Simulation summary

DFT (r2SCAN) gives Ca2FeAgN (P4/mmm, tetragonal) an interband ε2 (0.5 eV) of 16, an interband ε2 (0.75 eV) of 7.5, an interband ε2 (1 eV) of 8.8, an interband ε2 (1.25 eV) of 9.7, an interband ε2 (1.5 eV) of 13 and an interband ε2 (2 eV) of 16. DFT (r2SCAN) gives Ba2LaAu6 (P6/mmm, hexagonal) an interband ε2 (3 eV) of 5.6 and an interband ε2 (5 eV) of 6.2.